DFT results

Crystal & System & Method & Remark & (+1/0) charge transition level above the VBM of amorphous InGa$_3$Zn$_2$O$_8$ [eV] \\
\hline
V_O defect in the interface region of a-HfO$_2$ on a-InGa$_3$Zn$_2$O$_8$ & within non-crystalline HfO$_2$, 0.1 Å from interface no. 2 & TASK & one site in one model; a metastable level in HSE06; the same calculation in HSE06 missed its lab check & 1.93 \\